Q: What does PBEsol give for the band of the Si-O stretch of OH bonded to Si (mixed with the motion of the slab's own bonds; the higher in wavenumber of 2 such; 4 modes per cell) at the reacting site before the step O-H* + O-MoOCl3* → (O)2MoOCl2* + HCl (earlier: MoOCl4 binds at O-H and loses Cl as HCl) on OH-terminated amorphous SiO$_2$ (4.1 OH nm⁻²) (cell area 1.5 nm²) (remark: such values missed their lab check in r2SCAN+rVV10; one small patch, and a learned potential made the glass)?
A: The intensity-weighted average harmonic wavenumber is 1006 cm-1.

Task: estimate the HSE06-D3(BJ) result for the band of the O-H stretch of OH bonded to Si (one mode per cell) at the reacting site after the step O-H* + HfCl4 → O-HfCl3* + HCl on (0001) surface of β-Si$_3$N$_4$ bearing 6.0 OH and 6.0 NH per square nanometer (cell area 1.5 nm²) (remark: such values missed their lab check in r2SCAN+rVV10; the product may have lower forms).
Answer: harmonic frequency 3871 cm-1